First-principles data

We ran r2SCAN meta-GGA on Al at the Σ9 (114)[11̄0] symmetric tilt grain boundary in bcc W (with 1.17 solute atoms per square nanometre) (remark: this method missed its lab check) and found that its most negative segregation energy among the sites, from the most stable site in bulk W (negative = attractive) is -0.74 eV.